Calculated properties

r2SCAN predicts that a F interstitial in InAl₃As₄ (space group P4̄3m) (alloy with an ordered atomic arrangement) has a r_min(F–Al), charge state q = +1 of 1.76 Å and a r_min(F–Al), charge state q = -1 of 1.96 Å.

DD-RSH-CAM predicts that F incorporated on the P sublattice in GaAl₃P₄ (space group P4̄3m) (alloy with an ordered atomic arrangement) has a r_min(F–Al), charge state q = +2 of 1.89 Å, a fluorine displacement from the lattice site in the +2 charge state of 0.83 Å, a r_min(F–Al), charge state q = 0 of 1.85 Å, a fluorine displacement from the lattice site in the 0 charge state of 1.23 Å, a r_min(F–Al), charge state q = -2 of 1.74 Å and a fluorine displacement from the lattice site in the -2 charge state of 1.36 Å.